Calculated properties

According to DFT-r2SCAN, BaAl2Sb2O7 (#155) has a B_0 of 61 GPa. At the DFT-r2SCAN level, the (110) surface of La2Re2O7 (Fd-3m) shows a specific surface energy of 1.06 J/m^2. At the r²SCAN+U level, TiNb2O4 (#1) shows an average volume per atom of 11.8 Å³/atom. At the r²SCAN+rVV10 level, CuGaP (#25) (spin-restricted) shows an average volume per atom of 17.1 Å³/atom. At the r²SCAN+U level, Co2IrO4 (P-4m2) shows a formation enthalpy of -1.05 eV per atom. At the DFT-r2SCAN level, TiTaMn6 (#225) shows a G of 58 GPa and an E of 150 GPa. At the r²SCAN+U level, NaMnF3 (#62) shows a calculated minimum direct band gap of 3.98 eV. At the DFT-r2SCAN level, Y3Fe4Si6 (#65) shows a G of 70 GPa and an E of 177 GPa. According to r²SCAN+rVV10, Sn2SbO6 (P3) has a calculated band-gap energy of 1.30 eV. At the r²SCAN+rVV10 level, Ru2IrO7 (#14) shows a site magnetic moment (max.) of 0.54 μB, a volume magnetization μ_0M of 0.00 T, an absolute spin polarisation at the Fermi level of 0.00 % and a min(E_non-FM) − E_FM of -9 meV per magnetic atom. According to r²SCAN+U, Fe5Mo3O12 (#148) (remark: the magnetic order is undecided) has a site magnetic moment (max.) of 3.92 μB, a volume magnetization μ_0M of 0.00 T and a min(E_non-FM) − E_FM of -259.5 meV per magnetic atom. At the r²SCAN+rVV10 level, TmWO3(PO4) (#4) shows a density of 6.68 g cm⁻³ and an energy relative to competing phases of 54 meV atom⁻¹. At the DFT-r2SCAN level, Fe2Al5Ge3 (#166) shows a total magnetic moment per atom of 0.00 μ_B/atom. At the r²SCAN+rVV10 level, Co3In3P4 (#229) shows a total magnetic moment per atom of 0.00 μ_B/atom. According to DFT-r2SCAN, Sc3GaO4 (#2) has a total magnetic moment per atom of 0.00 μ_B/atom. At the DFT-r2SCAN level, a (10-14)-oriented surface of ZnZrN2 (#166) shows an ionisation energy of 4.31 eV. At the r²SCAN+U level, Ni3VO5 (P63/mmc) (remark: the magnetic order is undecided) shows a site magnetic moment (max.) of 1.68 μB, a volume magnetization μ_0M of 0.00 T, an absolute spin polarisation at the Fermi level of 0.00 % and a min(E_non-FM) − E_FM of -61 meV per magnetic atom. According to r²SCAN+U, by a search for non-collinear orders, Fe3RhO6 (#33) has a M_tot (noncollinear) of 1.50 μB per formula unit. At the r²SCAN+rVV10 level, Mn7Rh8Sb (#221) shows a total magnetic moment per atom of 1.94 μ_B/atom. At the DFT-r2SCAN level, a (110)-oriented surface of Y3TiPd4Sb4 (#215) shows a specific surface energy of 1.09 J/m^2. According to DFT-r2SCAN, MnGa2Si3 (#65) has a site magnetic moment (max.) of 3.58 μB, a volume magnetization μ_0M of 0.02 T, an absolute spin polarisation at the Fermi level of 13 % and a min(E_non-FM) − E_FM of -26 meV per magnetic atom. According to DFT-HSE06, Fe3VSeS3 (Cc) has a mean AM spin splitting at the HSE06 level of 0.054 eV. As measured, B2O3 (phase not stated) has a mean surface energy of 0.096 J/m² (solid). According to DFT-r2SCAN, a (010)-oriented surface of B2O3-II has a specific surface energy of 0.63 J/m^2. According to DFT-r2SCAN, the (332) surface of Co2Be (I4/mcm) has a WF of 4.55 eV.